Calculated properties

We ran HSE06 on r2SCAN geometries on an O atom (bonded to 2 In and 1 Ga; 3.13 Å from the defect) at an O vacancy holding one H (charge +1; as H on metal; the missing O was bonded to 2 In, 1 Ga and 1 Zn; nearest metals In at 2.0 Å, Zn at 2.2 Å, In at 2.8 Å, Ga at 3.3 Å and Ga at 3.5 Å) in non-crystalline InGaZnO4 formed by cooling at 270 kelvin per picosecond (remark: such values missed their lab check; a learned potential made the glass; includes a lasting rearrangement of the glass) and found that its ¹⁷O quadrupolar coupling constant C_Q is 6.48 MHz.